Calculated properties

PBEsol + non-self-consistent spin-orbit coupling on rescaled r²SCAN geometries gives an isolated [2$\bar{1}$$\bar{1}$0] wire in vacuum, 0.74 nm in diameter, of Re [P6$_{3}$/mmc, hexagonal] (8 atoms per repeat) (remark: partly reconstructed from the ideal cut) a N(E$_{F}$) of 0.960 states/(eV atom).